- a-Al₂O₃ with a surface OH coverage of 7.2 per nm², isopropoxodimethylaluminium adsorbed, surface cell area 1.11 nm²: rev-vdW-DF2//r²SCAN+rVV10 (remark: not checked against measurements; includes a surface proton's move; one patch of a glass that a learned potential made; the slab has a lower form) E_ads of the molecule (negative = bound) -2.31 eV
- cyclo[C(CH₂CH₃)(Si)CHCHCHCH] adsorbate on Ni-terminated Ni₂Si(100) in the δ phase (setting with b < a < c): optB88-vdW//rev-vdW-DF2 (remark: the same calculation in rev-vdW-DF2 missed its lab check) formation energy (gas-phase references: CH₄, SiH₄, H₂) 4.86 eV
- gaseous ClCN, name: cyanogen chloride: r²SCAN-D4//ωB97X-D3(BJ) AIE 11.94 eV
- bare Ru(0001) surface, reaction HfCp(NMe2)3 → Hf(C5H5)(NMe2)2* + NMe2* (HfCp(NMe2)3 = (cyclopentadienyl)tris(dimethylamido)hafnium) at a full inhibitor layer of diethyl sulfide (bound by Et2S → C2H5S* + C2H5*; 2.5 per nm²), surface cell area 1.57 nm²: optB88-vdW//r²SCAN+rVV10 (remark: not checked against measurements; from a constrained structure, not a true saddle; the inhibitors move aside, over an unknown barrier) ΔETS (vs. separated reactants) 1.23 eV, transition-state energy relative to the adsorbed state 2.33 eV, TS energy on the inhibited surface relative to that on the uninhibited surface, each at its best site 2.94 eV
- one Xe atom on free-standing monolayer h-BN with a triangular nine-atom hole (six B and three N) whose 9 rim atoms each carry one H: transition-state theory on rev-vdW-DF2 on r²SCAN+rVV10 geometries (remark: not checked against measurements; rough, by a factor of ten or more; no tunnelling) log10 of the crossing frequency in s⁻¹ through a single pore from the gas at 1 bar, 25 °C -0.3, log10 of the crossing frequency in s⁻¹ through a single pore from the gas at 1 bar, 400 °C 3.3
- oxygen vacancy near the a-SiO₂/a-InGaZnO₄ interface (model 2), 5.4 Å into the amorphous SiO2 from interface 1, total charge 0, reaction: Si-Si + H2O → Si-OH + H-Si: r²SCAN+rVV10 (remark: one path at one site in one model; may include a change elsewhere in the stack; not checked against measurements) initial-state energy on the reaction path, measured from the bare neutral site and isolated H₂O -0.78 eV, relative energy of the transition state (zero: separated neutral site and H₂O gas molecule) 1.66 eV, final-state energy, EFS, with the bare neutral site and H₂O in the gas phase as the energy zero -0.80 eV
- Al (aluminum) (space group Fm-3m), (111) cleavage with V replacing Al atoms at the fracture plane, 3.63 V atoms/nm² (1 per 4 primitive surface cells), charge-neutral supercell, cleaved between atomic layers 2.30 Å apart: r²SCAN maximum atomic moment m_max at a rigid cleavage opening of 2.2 Å 1.91 Bohr magnetons, maximum atomic moment m_max in the large-separation limit of rigid cleavage 1.91 Bohr magnetons
- 4H-silicon carbide (space group P6₃mc), iron-for-carbon substitution (Fe_C), 4H, C k site, neutral charge state, off-site Fe (interstitial–vacancy-like), defect concentration 1×10²⁰ cm⁻³, directionally averaged: PBEsol (partly with r²SCAN force constants) + T-matrix and Boltzmann transport (remark: the same calculation in r2SCAN missed its lab check; from a small supercell, whose images affect the defect strongly) κL (300 K, boundary MFP 20 nm) 21.8 W m⁻¹ K⁻¹, κL (300 K, boundary MFP 100 nm) 41.1 W m⁻¹ K⁻¹, κL (300 K, boundary MFP 1000 nm) 65.2 W m⁻¹ K⁻¹
- WC (tungsten carbide) (space group P-6m2), vacancy-mediated migration of nickel, replacing tungsten, with a tungsten-site vacancy as its partner: PBEsol on r²SCAN geometries (remark: not checked against measurements; activation energies built on it missed their lab check) in-plane migration barrier, (001) plane 3.51 eV, upper bound on the 3D migration barrier 4.25 eV, E_saddle,max (solute hops) − E_min (solute–vacancy pair) 2.19 eV
- beta-silicon nitride, vacancy–titanium complex (V_N–Ti_Si), charge 0, spin 1/2, on the N site with 3 Si at a mean 1.73 Å, about Cs symmetry, nucleus: N with 2 Si at 1.71 Å and 1 Ti at 2.00 Å, 2.0 Å from the atom with the most spin: HSE06 a_iso(¹⁴N) -0.91 MHz, ¹⁴N anisotropic hyperfine constant b (A∥ = a + 2b) 2.65 MHz, ¹⁴N nuclear quadrupole coupling constant -1.74 MHz, quadrupolar asymmetry parameter ηQ 0.60, net spin within the atom's Voronoi cell 0.053 electrons, local p-channel spin population (PAW-sphere projection) 0.027 electrons
- SiO* on Al/Co-terminated CoAl(110): optB88-vdW//rev-vdW-DF2 (remark: the same calculation in rev-vdW-DF2 missed its lab check) adsorption energy ΔE_ads (exothermic negative) -2.70 eV, formation energy (gas-phase references: H₂O, SiH₄, H₂) -1.48 eV
- amorphous phase of In-Ga-Zn-O with 2:2:1 cation stoichiometry, In atom (bonded to 5 O; 2.60 Å from the defect) at interstitial H (charge +1; as a hydroxyl; nearest metals In at 2.4 Å, In at 2.6 Å, Ga at 2.7 Å, In at 3.1 Å and In at 3.3 Å): HSE06 on r²SCAN geometries (remark: such values missed their lab check, which had only other elements; a learned potential made the glass; includes a lasting rearrangement of the glass) ¹¹⁵In NMR quadrupolar coupling parameter C_Q 238 MHz
- GaN:Sn (P6₃mc) with [Sn] = 6.1×10²⁰ cm⁻³ (1.39% of Ga sites), without spin-orbit coupling, periodic arrangement of neutral dopant atoms, undoped bulk r2SCAN cell dimensions: TASK on r²SCAN geometries (remark: not checked against measurements) penetration of the Fermi level into the rigid conduction band of the undoped host filled with as many electrons 0.943 eV, rigid-band density of states at the Fermi level of the undoped host at the same electron concentration 1.3e+21 per eV per cm³
- amorphous-phase InGaZnO₄, Ga atom (bonded to 4 O; 3.23 Å from the defect) at interstitial H (charge -1; as H on metal; nearest metals In at 1.9 Å, In at 2.0 Å, Ga at 3.2 Å, Ga at 3.3 Å and Ga at 3.4 Å): r²SCAN (remark: not checked against measurements; a learned potential made the glass; usually not the lowest form at this charge; includes a lasting rearrangement of the glass; without the cell's charged background, about 0.2 eV higher per unit of positive charge; with the core hole its sign may differ) initial-state Ga 1s core-level binding energy shift relative to the Ga average in the defect-free film -0.04 eV, Ga 1s BE shift (initial state only, same atom, defective minus pristine) -0.06 eV
- Ta₂Si (ditantalum silicide) (space group I4/mcm), (111) surface orientation, in-plane transport direction orthogonal to [10-1], no grain boundaries, purely diffuse surface scattering: r²SCAN + a Boltzmann size-effect model (remark: not checked against measurements; its bulk resistivity comes from a calculation that missed its lab check) line resistivity at 295 K (5 nm CD, aspect ratio 1) 75.7 μΩ cm, line resistivity at 295 K (10 nm CD, aspect ratio 1) 57.5 μΩ cm, line resistivity at 295 K (20 nm CD, aspect ratio 1) 48.5 μΩ cm
- organosilicate glass (SiCOH) with CH2 as a quarter of its bridges (modelled as Si32C16O48H32), one CO2 molecule, at one cell's lowest site, centred 2.7 Å from the nearest atom of the undisturbed glass, closest contact O to H 2.53 Å: r²SCAN+rVV10 (remark: not checked against measurements; the glass is a bond-switching model) dissolution energy (referenced to the free gas, negative if favorable) -0.44 eV, zero-point energy correction to the solution energy 0.02 eV
- ferroelectric orthorhombic hafnia, interstitial tin (Snᵢ) diffusion, path: the lowest for long-range travel along one line, charge +4: r²SCAN (remark: depends on the cell's size; not checked against measurements) lowest principal value of the migration dipole tensor, P_saddle − ⟨P_ground⟩ with the ground state averaged over its orientations (positive when it dilates the lattice) -22.4 eV, middle principal value of the elastic dipole difference between the transition state and the orientational average of the ground state, positive for expansion -3.0 eV, highest principal value of the activation elastic dipole tensor (saddle point minus orientation-averaged ground state, positive for expansion) 17.4 eV
- Co at the coincidence interface of Cu(111) with Ta-terminated trigonal Ta2N(0001), one solute atom per 0.72 nm², matched at 13:9 surface cells, rotated by 13.9°, Ta2N strained by -1.2% and -1.2%: GGA-PBEsol (remark: the same calculation in r2SCAN missed its lab check; an idealized interface, with no sites tried inside the Ta2N; the conductor would break within itself first) effect of solute on work of separation, per solute atom, Rice-Wang (positive = cohesion-enhancing, negative = embrittling), Cu-side fracture surface carrying the solute 0.39 eV
- amorphous SiO2 with 4.1 OH per nm², C atom (in C3H7Cl2Si; bonded to 2 H, C and Si) of the adsorbed product of the step O-H* + Si(nPr)Cl3 → O-Si(nPr)Cl2* + HCl, coverage 0.69 per nm²: r²SCAN on r²SCAN+rVV10 geometries (remark: one small patch, and a learned potential made the glass; the surface is metastable, as it has a lower form; the product may have lower forms) Bader charge on C in the ground state -0.74 e, Bader atomic charge q(C) in the core-hole final state, hole charge counted -1.41 e, extra electrons in the adsorbate's Bader volumes with the core hole relative to the ground state (overestimate of charge transfer) 0.07
- dissociative electron capture by gaseous CCl₂I₂ to give CCl₂I + I⁻: B2GP-PLYP-D3(BJ)//ωB97X-D3(BJ) (remark: not checked against measurements) 0 K thermochemical limit for the reaction -1.29 eV
- the reaction cyclo[CH(CH2CH3)CH2CH2CH2CH2]* → cyclo[C(CH2CH3)CH2CH2CH2CH2]* + H* on Co(0001): optB88-vdW//rev-vdW-DF2 (remark: the same calculation in rev-vdW-DF2 missed its lab check) barrier height from the adsorbed reactant to the transition state 1.23 eV, ETS − E(gas-phase reactant) 0.38 eV
- Ni₃Ga (space group Pm-3m), intrinsic superlattice stacking fault (S-ISF) on (111), fault vector 1/3[-1-12]: RPBE on r²SCAN geometries (remark: the same calculation in r2SCAN missed its lab check) fault energy per unit area -24.1 mJ/m²
- Hf₀.₅Zr₀.₅O₂:(Gd,F) in the polar Pca2₁ phase, 3.12% cation-site Gd and 1.56% anion-site F, σ = 0, Zr₁₆Hf₁₅GdO₆₃F SQS (one configuration), homogeneous P reversal through Pbcm, O anions traversing the metal planes: LDA (remark: not checked against measurements) switching barrier Eb 144.8 meV per formula unit, reaction energy of polarization switching, E_final − E_initial, without dopant rearrangement 0.5 meV per formula unit, switched charge density along c divided by two (Ps) 65.8 μC cm⁻²
- HfZrO₄ (HZO) (space group Pc), missing zirconium atom (V_Zr), total spin moment of 0 μB in the -2 charge state and 1 μB in the -3 charge state, with a metastable structure in the -3 charge state: HSE06 (remark: a lower electronic state was found; one charge is never the lowest (negative U); such values missed their lab check) structural relaxation energy of the q = -2 state from the atomic positions of the q = -3 state 2.85 eV
- Al8Mo3 (space group C2/m): r²SCAN+SOC (remark: not checked against measurements; it has a gap in HSE06, so may be no metal) ballistic conductance per unit area across the (001) plane 0.0175 ×10¹⁵ S/m², ballistic conductance per unit area across the (100) plane 0.0191 ×10¹⁵ S/m², ballistic conductance per unit area across the (010) plane 0.0131 ×10¹⁵ S/m², ballistic conductance per unit area across the (110) plane 0.0139 ×10¹⁵ S/m², ballistic conductance per unit area across the (101) plane 0.0189 ×10¹⁵ S/m², ballistic conductance per unit area across the (011) plane 0.0138 ×10¹⁵ S/m²
- TiAl (titanium aluminide) (space group P4/mmm), anti-site disordering, degree of long-range order η = 0.49, 1 for perfect order, 0 for a random alloy: GGA-PBEsol typical Al–Al NN distance 2.78 angstrom, typical dNN(Al→Ti) 2.77 angstrom, typical Ti–Ti NN distance 2.77 angstrom
- transition structure of the gas-phase WCl₅ + Si(OH)₂(OSiH₃)₂ → W(OSi(OH)(OSiH₃)₂)Cl₄ + HCl reaction, doublet path; second reactant: a molecular model of a geminal silanol; surface modeled: silica: ωB97X-D3(BJ) r_W–Cl (breaking bond) 2.59 angstrom, Mayer bond order of the breaking W–Cl bond 0.54, r_H–O (breaking bond) 1.29 angstrom, Mayer bond order of the breaking H–O bond 0.30, W-O distance (forming bond) 1.96 angstrom, Mayer bond index for the forming W-O bond 0.78
- gaseous Ru(dmbd)(CO)3⁻, doublet, rearranged, anion of: tricarbonyl(2,3-dimethylbutadiene)ruthenium: ωB97X-D3(BJ) net Hirshfeld charge on the Ru atom 0.22 e, spin population (Hirshfeld) of the ruthenium atom 0.54
- regular O atom near the interface of amorphous Al2O3 on ZnO(11-20), 3.5 Å into the amorphous Al2O3 from interface 2, total charge +1, reaction: O-H → H on another O, sought towards the channel's middle: r²SCAN + harmonic transition-state theory (remark: one path at one site in one model; the bonds that change differ from those named; only H's modes are counted; no tunnelling; not checked against measurements) forward H/D kinetic isotope effect at 125 °C 3.7, forward H/D kinetic isotope effect at 400 °C 2.3, kH/kD for the reverse reaction at 125 °C 2.3, kH/kD for the reverse reaction at 400 °C 1.8
- an isolated pair of neutral Mn and Co atoms, lowest electronic state found, spin-unrestricted: scalar-relativistic r²SCAN excess of α over β electrons at an interatomic distance of 2 Å 6
- a single C adatom on Ta(110): GGA-PBEsol (remark: not checked against measurements) adatom adsorption energy, E_ads = E(slab+atom) − E(slab) − E(atom) -9.506 eV
- fcc Cu(111)–C2/m Al₈Mo₃(010) contact, bottom layer named first, 16:1 surface-cell coincidence, residual strain ≤ 2.9%, close-packed rows at 1° to those of the preceding crystal: r²SCAN (remark: this method missed its lab check; an idealized interface; it has moments that may be an artifact) interfacial work of adhesion, Al₈Mo₃ overlayer on Cu 2.99 J/m2